Computed values

r²SCAN gives monoclinic scandium cobalt silicide Sc2CoSi2 (C2/m) (remark: the magnetic order is undecided) a net moment of 0.09 μB per atom. r²SCAN predicts that monoclinic Ge2Te3 (C2/m) has a net moment of 0.00 μB per atom. r²SCAN predicts that monoclinic potassium pyrotellurite (C2/c) has a net moment of 0.00 μB per atom. r2SCANh predicts that monoclinic barium zinc tin oxide Ba4ZnSn11O16 (Pm) has a net moment of 0.00 μB per atom. r2SCAN+rVV10 gives Ag2TeBr6 (R-3) a net moment of 0.00 μB per atom. r2SCAN+rVV10 predicts that Bi4Te5S (C2/m) has a net moment of 0.00 μB per atom. r²SCAN predicts that orthorhombic ordered Sr0.5Ca0.5Cu (Pmma) has a net moment of 0.00 μB per atom. r2SCAN+rVV10 predicts that Cs2AgIn3F12 (R-3m) has a net moment of 0.00 μB per atom. r²SCAN predicts that orthorhombic praseodymium yttrium oxide PrYO3 (Pnma) (remark: 4f moments left out) has a net moment of 0.00 μB per atom. r2SCANh predicts that half-Heusler TiPtSn has a net moment of 0.00 μB per atom. r2SCAN+U gives La3CrTi3O12 (Pm) a net moment of 0.00 μB per atom. HSE06 predicts that tetragonal calcium niobium oxide CaNb4O6 (P4/mmm) has a net moment of 0.00 μB per atom. r2SCAN+rVV10 predicts that BaSn3O4 (P-62c) has a net moment of 0.00 μB per atom. r²SCAN gives Fe5Ni7 (P4/mmm) a net moment of 1.61 μB per atom. r²SCAN predicts that Sc5ZrCu4 (P4mm) (remark: the magnetic order is undecided) has a net moment of 0.08 μB per atom. r²SCAN gives Ac2HgS4 (I-42d) a net moment of 0.00 μB per atom.